Simulation summary

RPBE on r2SCAN geometries gives Ti dissolved in Pd2Si (P-62m, hexagonal) (chemical-potential range limited by precipitation of the pure elements or by vacancies forming spontaneously, without other compounds as competing phases) (remark: the same calculation in r2SCAN missed its lab check) an equilibrium activation energy for diffusion by the Pd vacancy mechanism, relative to its most stable site (Pd-rich limit) of 4.19 eV and a Q (V_Pd mechanism, equilibrium, Si-rich, from the most stable site) of 1.65 eV.